| crystal | space group | system | functional | result |
|---|---|---|---|---|
| O$_5$Sr$_2$Y$_2$ | C2/m | - | MACE-MPA-0 (machine-learned potential) | min. optical phonon freq. at Γ (imag. as negative) 99.74 cm^-1 |
| FOP | Pna2$_1$ | - | rVV10 | min. optical phonon freq. at Γ (imag. as negative) 30.16 cm^-1 |
| AgScS2 | P3m1 | - | GGA-PBEsol | min. optical phonon freq. at Γ (imag. as negative) 59.83 cm^-1; direction-averaged optical dielectric constant 8.906; average linear thermal expansion coefficient at 300 K 7.765 ppm/K; linear thermal expansivity normal to the c-axis at 300 K -5.790 ppm/K; linear thermal expansivity along c at 300 K 34.88 ppm/K; thermodynamic Grüneisen parameter γ$_{th}$ at 300 K 0.975 |
| InPS$_3$Se | P1 | -1.5% uniaxial strain along [001] | r²SCAN | min. optical phonon freq. at Γ (imag. as negative) 65.10 cm^-1; direction-averaged optical dielectric constant 5.430; zero-frequency electronic refractive index (directional average) 2.330 |
| FIO$_2$ | Cc | +3% biaxial strain in the (010) plane, other dimensions held | rVV10 | min. optical phonon freq. at Γ (imag. as negative) 75.68 cm^-1 |
| Mg2BrI3 | Pm | -3% uniaxial strain along [010] | r2SCAN+D3(BJ) | min. optical phonon freq. at Γ (imag. as negative) 66.77 cm^-1 |
| MoSiC2 | Pmn21 | - | MACE-MPA-0 (machine-learned potential) | min. optical phonon freq. at Γ (imag. as negative) 111.3 cm^-1 |
| SSe$_2$Te$_3$Zn$_6$ | P3m1 | - | Stillinger-Weber (force field) | min. optical phonon freq. at Γ (imag. as negative) 34.82 cm^-1 |
| Ga$_2$In$_2$S$_5$Se | C2 | - | HSE | min. optical phonon freq. at Γ (imag. as negative) 57.89 cm^-1 |
| NTi$_2$Zn | P6$_3$/mmc | - | GGA-PBEsol | min. optical phonon freq. at Γ (imag. as negative) 84.57 cm^-1 |
| SrInAgSe3 | Cmcm | on the lattice of SrYAgSe3 | MACE-MPA-0 (machine-learned potential) | min. optical phonon freq. at Γ (imag. as negative) 17.27 cm^-1 |
| BeZn2OTe2 | P63mc | - | MACE-MPA-0 (machine-learned potential) | min. optical phonon freq. at Γ (imag. as negative) -142.7 cm^-1 |
| K$_3$Nb$_2$O$_8$Sc | P-3m1 | - | r2SCAN+D3(BJ)-ATM | min. optical phonon freq. at Γ (imag. as negative) 12.63 cm^-1; direction-averaged optical dielectric constant 3.276; zero-frequency electronic refractive index (directional average) 1.810; double refraction (n$_e$ − n$_o$) 0.031 |
| InN$_6$Y$_5$ | P2/m | +2.4% biaxial strain in the (010) plane | PET-OMat-S (machine-learned potential) | min. optical phonon freq. at Γ (imag. as negative) 61.34 cm^-1 |
| GaKSi | P6$_3$/mmc | - | PET-MAD-S 1.6 (machine-learned potential) | min. optical phonon freq. at Γ (imag. as negative) 56.28 cm^-1 |
| WMo2 | Fmmm | on the lattice of NbMo2 | GGA-PBEsol | min. optical phonon freq. at Γ (imag. as negative) 128.1 cm^-1 |